Calculations on SiH(ads) on CoSi(100), mixed Co–Si termination (1.17 nm² cell) with optB88-vdW//rev-vdW-DF2 (remark: not checked against measurements) yield a mean reaction energy per adsorbate for forming the adlayer from SiH4(g) and H2(g), at 0.9 nm⁻² of -0.30 eV, a mean reaction energy per adsorbate for forming the adlayer from SiH4(g) and H2(g), at 2.6 nm⁻² of -0.58 eV, a mean reaction energy per adsorbate for forming the adlayer from SiH4(g) and H2(g), at 5.1 nm⁻² of -0.58 eV, a mean reaction energy per adsorbate for forming the adlayer from SiH4(g) and H2(g), at 7.7 nm⁻² of -0.56 eV, a mean reaction energy per adsorbate for forming the adlayer from SiH4(g) and H2(g), at 10.2 nm⁻² of -0.50 eV and a mean reaction energy per adsorbate for forming the adlayer from SiH4(g) and H2(g), at 12.8 nm⁻² of -0.35 eV.
Calculations on HCOO overlayer on Rh(111) (1.01 nm² cell) with RPBE//rev-vdW-DF2 yield an adsorbate formation energy, averaged over all adsorbates at 1.0/nm², with respect to H2O(g), CH4(g) and H2(g) of 2.00 eV, an adsorbate formation energy, averaged over all adsorbates at 3.0/nm², with respect to H2O(g), CH4(g) and H2(g) of 2.06 eV, an adsorbate formation energy, averaged over all adsorbates at 5.0/nm², with respect to H2O(g), CH4(g) and H2(g) of 2.14 eV, an adsorbate formation energy, averaged over all adsorbates at 6.0/nm², with respect to H2O(g), CH4(g) and H2(g) of 2.20 eV, an adsorbate formation energy, averaged over all adsorbates at 7.0/nm², with respect to H2O(g), CH4(g) and H2(g) of 2.24 eV and an adsorbate formation energy, averaged over all adsorbates at 7.9/nm², with respect to H2O(g), CH4(g) and H2(g) of 2.37 eV.
Calculations on CsCl-type RuSi(110) slab with Ru/Si termination and a CH adsorbate layer (0.97 nm² cell) with optB88-vdW//rev-vdW-DF2 (remark: not checked against measurements) yield a mean reaction energy per adsorbate for forming the adlayer from CH4(g) and H2(g), at 1.0 nm⁻² of 1.55 eV, a mean reaction energy per adsorbate for forming the adlayer from CH4(g) and H2(g), at 4.1 nm⁻² of 1.44 eV, a mean reaction energy per adsorbate for forming the adlayer from CH4(g) and H2(g), at 6.2 nm⁻² of 1.44 eV, a mean reaction energy per adsorbate for forming the adlayer from CH4(g) and H2(g), at 8.2 nm⁻² of 1.54 eV, a mean reaction energy per adsorbate for forming the adlayer from CH4(g) and H2(g), at 9.3 nm⁻² of 1.62 eV and a mean reaction energy per adsorbate for forming the adlayer from CH4(g) and H2(g), at 10.3 nm⁻² of 1.68 eV.
Calculations on an atomic carbon overlayer on the Si/Ti-terminated (131) surface of C54-phase TiSi2 (a < b < c setting) (1.11 nm² cell) with rev-vdW-DF2 (remark: not checked against measurements; the surface itself rearranges; at best metastable in rev-vdW-DF2) yield a mean reaction energy per adsorbate for forming the adlayer from CH4(g) and H2(g), at 11.8 nm⁻² of 1.99 eV.
With optB88-vdW//rev-vdW-DF2, we obtain for an adlayer of CH3O on Si-terminated HfSi(210) (axes b < c < a) (1.07 nm² cell) (remark: not checked against measurements; the surface itself rearranges; lies above a mixture of thinner and denser layers in rev-vdW-DF2; may be far too high, as forms that rebuild the surface were set aside) an adsorbate formation energy, averaged over all adsorbates at 13.1/nm², with respect to CH4(g), H2O(g) and H2(g) of 0.64 eV.
Calculations on an adlayer of atomic Mo on Mo/N-terminated β-Mo2N(001) (1.08 nm² cell) with RPBE//rev-vdW-DF2 (remark: not checked against measurements; the surface itself rearranges; lies above a mixture of thinner and denser layers in rev-vdW-DF2) yield an E_form per adsorbate (mean, 7.4 nm⁻², μ_Mo = bulk Mo) of 1.03 eV.
With RPBE//rev-vdW-DF2, we obtain for SiCl overlayer on Co(0001) (0.85 nm² cell) (remark: not checked against measurements; the program warned about an electronic state) an adsorbate formation energy, averaged over all adsorbates at 8.2/nm², with respect to SiH4(g), HCl(g) and H2(g) of -1.25 eV.
With RPBE//rev-vdW-DF2, we obtain for a layer of surface-bound N(CH3)2 on a (110) slab of tetragonal MoSi2 terminated by both Mo and Si atoms (1.25 nm² cell) (remark: not checked against measurements; a forced packing, past saturation) an adsorbate formation energy, averaged over all adsorbates at 6.4/nm², with respect to CH4(g), NH3(g) and H2(g) of 3.59 eV.
With rev-vdW-DF2, we obtain for an adlayer of atomic O on N-terminated ε-TaN(10-11) (1.12 nm² cell) (remark: not checked against measurements; the surface itself rearranges; may be far too high, as forms that rebuild the surface were set aside) a ΔE_f per adsorbate at 17.9 nm^-2 vs. O2(g), mean of -2.65 eV.
With r²SCAN+rVV10//rev-vdW-DF2, we obtain for CHC adlayer on Al-terminated Al3Ta(110) (1.4 nm² cell) (remark: not checked against measurements; the surface itself rearranges; lies above a mixture of thinner and denser layers in rev-vdW-DF2) a mean reaction energy per adsorbate for forming the adlayer from CH4(g) and H2(g), at 5.7 nm⁻² of 3.54 eV.
With rev-vdW-DF2, we obtain for SiCl adlayer on Si-terminated CoSi2(111) (1.12 nm² cell) (remark: not checked against measurements; the surface itself rearranges) an adsorbate formation energy, averaged over all adsorbates at 11.7/nm², with respect to SiH4(g), HCl(g) and H2(g) of -0.84 eV.
With optB88-vdW//rev-vdW-DF2, we obtain for an adlayer of SiCl on Si-terminated Mo5Si3(110) (1.01 nm² cell) (remark: not checked against measurements) an adsorbate formation energy, averaged over all adsorbates at 8.0/nm², with respect to SiH4(g), HCl(g) and H2(g) of -1.25 eV and an adsorbate formation energy, averaged over all adsorbates at 9.0/nm², with respect to SiH4(g), HCl(g) and H2(g) of -1.11 eV.
With rev-vdW-DF2, we obtain for an adlayer of atomic H on Al/Ni-terminated NiAl(110) (0.94 nm² cell) (remark: not checked against measurements) a ΔE_f per adsorbate at 1.1 nm^-2 vs. H2(g), mean of -0.31 eV, a ΔE_f per adsorbate at 4.3 nm^-2 vs. H2(g), mean of -0.31 eV, a ΔE_f per adsorbate at 6.4 nm^-2 vs. H2(g), mean of -0.26 eV, a ΔE_f per adsorbate at 8.5 nm^-2 vs. H2(g), mean of -0.24 eV, a ΔE_f per adsorbate at 10.7 nm^-2 vs. H2(g), mean of -0.20 eV and a ΔE_f per adsorbate at 12.8 nm^-2 vs. H2(g), mean of -0.17 eV.
Calculations on nitrogen adatom layer on the silicon-terminated TaSi2(10-12) surface (1.53 nm² cell) with optB88-vdW//rev-vdW-DF2 (remark: not checked against measurements; the surface itself rearranges; at best metastable in rev-vdW-DF2; lies above a mixture of thinner and denser layers in rev-vdW-DF2; may be far too high, as forms that rebuild the surface were set aside) yield a ΔE_f per adsorbate at 11.1 nm^-2 vs. N2(g), mean of -0.94 eV and a ΔE_f per adsorbate at 13.8 nm^-2 vs. N2(g), mean of -0.82 eV.
Calculations on CH3O(ads) on NiSi(111), mixed Ni–Si termination (1.16 nm² cell) with rev-vdW-DF2 (remark: not checked against measurements; the surface itself rearranges) yield an adsorbate formation energy, averaged over all adsorbates at 8.6/nm², with respect to CH4(g), H2O(g) and H2(g) of 0.18 eV.
With r²SCAN+rVV10//rev-vdW-DF2, we obtain for an adlayer of TiCp on Si-terminated TiSi(210) (axes b < c < a) (1.95 nm² cell) (remark: not checked against measurements; the program warned about an electronic state) an adlayer formation energy per adsorbate at 4.1/nm², with bulk Ti, gaseous CH4 and gaseous H2 as reference states of 4.80 eV.